* trigonal InSiTe₃ (space group P3̄1m), atomically thin sheet, 2 layers: r2SCAN+D4 ionization energy 5.41 eV
* rhombohedral ordered GeS₀.₅Te₀.₅(112̄0) surface (space group R3m), 8.0 Å film: hybrid DFT (HSE06) electron affinity χ 3.89 eV
* trigonal CdZn₇S₆Te₂ (space group P3m1), neutral zinc interstitial, 48-atom cell: vdW-DF2 calculated largest energy gap near the Fermi level 0.256 eV, calculated occupied-unoccupied gap 0.256 eV
* Cs2AgCl (space group Cmcm), (001) surface, 14.6 Å film: DFT (r2SCAN) surface formation energy 0.19 J/m²
* tetragonal KNaGdTaO₅ (space group P4/nmm), sulfur substituting for oxygen (4-fold site), 1 in 20: hybrid DFT (HSE06) calculated largest energy gap near the Fermi level 4.456 eV, calculated occupied-unoccupied gap 4.456 eV, net spin magnetic moment per cell 28 Bohr magnetons, largest on-site spin moment 6.945 Bohr magnetons
* monoclinic VB₃ (space group C2/m): DFT (r2SCAN) density of electronic states g(E) within roughly 0.4 eV on either side of the Fermi level 0.173 states/eV per atom
* wurtzite-stannite Ag₂HgSnSe₄, cadmium substituting for mercury, 1 in 4: DFT-PBEsol substitution energy E_sub -0.70 eV
* 3R-silver indium oxide, rhodium substituting for indium, 1 in 7: hybrid DFT (HSE06) (remark: doubtful: it includes the strain energy of another functional's geometry) substitution energy E_sub 1.60 eV
* Ti4CrCN4 (space group R-3m): DFT (r2SCAN) density of electronic states g(E) within roughly 0.4 eV on either side of the Fermi level 0.355 states/eV per atom, spin polarization near the Fermi level -13.25 %, largest on-site spin moment 2.341 Bohr magnetons
* trigonal La₂AgIn₃ (space group P3m1): PET-OMAD-S (machine-learned potential) isotropic shear modulus μ (Hill approximation) 28.92 GPa, modulus of elasticity (Hill average) 74.09 GPa, elastic stiffness constant C11 104.2 GPa, elastic stiffness constant C12 54.08 GPa, elastic stiffness constant C13 35.36 GPa, elastic stiffness constant C33 68.65 GPa
* rhombohedral cadmium bromide (CdBr₂) (space group R3̄m), atomically thin sheet, 1 layer: HSE12s ionization energy 8.23 eV
* tetragonal Ti₅MnRh₄(110) surface (space group P4/mmm), 6.3 Å film: PET-OMat-S (machine-learned potential) surface formation energy 1.98 J/m²
* tetragonal Cd₂SnGeAs₄ (space group I4̄2m): GAM (remark: doubtful: it includes the strain energy of another functional's geometry) formation enthalpy 0.02 eV per atom
* orthorhombic BiGaO₃(010) surface (space group Pmc2₁), 11.8 Å film: DFT-PBEsol ionization energy 5.33 eV
* Sr2Pt2Al3GaSi2 (space group C2): DFT (r2SCAN) density of electronic states g(E) within roughly 0.4 eV on either side of the Fermi level 0.337 states/eV per atom, ΔE_mix vs. I4mm SrPtAl₂Si and I4mm SrPtGa₂Si 3.166 meV per atom
* hexagonal Hf₃PdNi₂Al₃ (space group P6̄2m): DFT-PBEsol density of electronic states g(E) within roughly 0.4 eV on either side of the Fermi level 0.468 states/eV per atom